Compound & Case & Method & Remark & Result \\
\hline
a-InGaZnO (In:Ga:Zn = 1:4:1) & O atom (neighbours Ga at 1.90 Å (which has 4 O), Ga at 1.93 Å (5 O), Ga at 2.01 Å (5 O), Zn at 2.05 Å (4 O); 2.34 Å from the defect) at an O vacancy (charge 0; the missing O was bonded to 1 In, 1 Ga and 2 Zn; nearest metals Zn at 1.7 Å, In at 1.7 Å, Zn at 1.8 Å, Ga at 2.4 Å and Ga at 3.6 Å), 1 eV line broadening, absolute energy scale set by the measured peak of ZnO & LAK with a full core hole on r²SCAN geometries & not checked against measurements; a learned potential made the glass & peak cross-section of the O K-edge absorption (1st of 3 peaks) 1.48 Mb; peak cross-section of the O K-edge absorption (2nd of 3 peaks) 0.53 Mb; peak cross-section of the O K-edge absorption (3rd of 3 peaks) 0.55 Mb \\
a-InGaZnO (In:Ga:Zn = 2:3:1) & O atom (of a hydroxyl; neighbours Ga at 1.88 Å (which has 4 O), In at 2.15 Å (6 O); H at 0.975 Å; 0.98 Å from the defect) at interstitial H (charge +1; as a hydroxyl; nearest metals Ga at 2.4 Å, Ga at 2.6 Å, In at 2.7 Å, Ga at 2.8 Å and Ga at 3.0 Å), 1 eV line broadening, absolute energy scale set by the measured peak of ZnO & LAK with a full core hole on r²SCAN geometries & not checked against measurements; a learned potential made the glass & peak cross-section of the O K-edge absorption (the only peak) 1.52 Mb \\